| Crystal | Space group | Case | Method | γ$_{surf}$ [J m⁻²] |
|---|---|---|---|---|
| La3SbO3 | C2/m | (100) surface, ending in O over La2Sb | r²SCAN | 0.63 |
| hexagonal BaNbS$_3$ (10$\bar{1}$0) surface | P6$_3$/mmc, No. 194 | outermost layer BaS, subsurface 2 S | r²SCAN | 0.28 |